Simulation summary

Task: estimate the transition-state theory on r2SCAN+rVV10 result for HfCl4 adsorbed on a full inhibitor layer of octylphosphonic acid (bound by OctPO3H2 → PC8H18O3* + ½ H2; 5.4 per nm²) on bare W(110) slab (1.48 nm² cell) (remark: not checked against measurements; with estimated vibrations).
Answer: log10 of the molecular desorption rate constant in s⁻¹ at 150 °C 12.2

Q: What does rev-vdW-DF2//r2SCAN+rVV10 give for H2 adsorbed on a full inhibitor layer of benzotriazole (bound by benzotriazole → C6H4N3* + ½ H2; 5.0 per nm²) on bare TiN(100) surface (1.78 nm² cell) (remark: r2SCAN+rVV10 missed its lab check on layers' densities and losses)?
A: The molecular adsorption energy (negative if bound) is -0.12 eV.

Q: What does transition-state theory on rev-vdW-DF2//r2SCAN+rVV10 give for H2 adsorbed on amorphous HfO2 with 6.7 OH per nm², carrying the product of Ru(tmm)(CO)3 → Ru(tmm)(CO)2* + CO (1.19 nm² cell) (remark: not checked against measurements; one patch of a glass that a learned potential made)?
A: The Arrhenius E<sub>a</sub> for molecular desorption at 250 °C is 0.03 eV, the log10 of the molecular desorption rate constant in s⁻¹ at 150 °C is 12.7, the log10 of the molecular desorption rate constant in s⁻¹ at 250 °C is 12.8, the log10 of the molecular desorption rate constant in s⁻¹ at 350 °C is 12.8 and the log10 of the molecular desorption rate constant in s⁻¹ at 450 °C is 12.8.

Q: What does optB88-vdW//r2SCAN+rVV10 give for the reaction MoCl5 → MoCl4* + Cl* at a full inhibitor layer of phenylphosphonic acid (bound by PhPO3H2 + OH* → PC6H6O3* + H2O; 3.6 per nm²) on amorphous Al2O3 with 7.2 OH per nm² (1.11 nm² cell) (remark: not checked against measurements; one patch of a glass that a learned potential made; the slab has a lower form)?
A: The reaction energy to the adsorbed products, relative to the separated reactants is 0.82 eV.